Formula; Symmetry; Case; Theory; Remark; Result
SnGe5C6; Cm; -; GFN1-xTB (tight binding); -; mean electron effective mass 0.43 electron masses
hafnium zirconium nitride HfZr₂N₃; I4/mmm; -; DFT-PBE; doubtful: it includes the strain energy of another functional's geometry; formation energy -1.94 eV per atom
zirconium titanium cobalt antimonide ZrTi₃Co₄Sb₄; P4̄3m; -; PET-OMat-S (machine-learned potential); -; "transverse speed of sound in a polycrystal 3.140 km/s; elastic Debye temperature 400.0 K"
TiSi; Fm-3m; (110) surface, 5.4 Å film; DFT-PBEsol; -; work function 4.52 eV